Calculated properties

[r²SCAN+SOC] radium lanthanum molybdenum oxide (Ra2LaMoO6) [I4/mmm]: density of states within about 0.4 eV of the Fermi energy = 0.423 states/eV per atom